H-terminated Ge(001)-(2×1) except at the reaction site, reaction P(SiH3)3(g) → P(SiH3)2* + SiH3* (dissociative adsorption) at the two atoms of one dimer (bare Ge and bare Ge), 2.56 nm² surface cell by r2SCAN+rVV10 -> zero-point energy correction to the activation energy from the adsorbed state -0.02 eV, zero-point vibrational contribution to the energy of the activated complex, relative to the separated reactants 0.02 eV, zero-point vibrational contribution to ΔE$_{ads}$ in the pre-reaction state 0.05 eV, change in zero-point energy from the separated reactants to the product 0.03 eV
α-cristobalite SiO2(101) with 4.9 single silanols per nm², reaction O-InMe(dmp)* + H2O → O-In(OH)(dmp)* + CH4 (co-reactant's ligand exchange; following O-H* + InMe2(dmp) → O-InMe(dmp)* + CH4; the grafted In is bonded to one O of the surface; dmp = 3-dimethylaminopropyl), 1.63 nm² cell by r2SCAN+rVV10 -> zero-point energy correction to the activation barrier from the adsorbed state -0.14 eV, zero-point correction to E$_{TS}$ − E(separated reactants) -0.01 eV, ΔZPE_ads (pre-reaction state) 0.12 eV, ΔE$_{ZPE}$ of reaction, separated products minus separated reactants 0.05 eV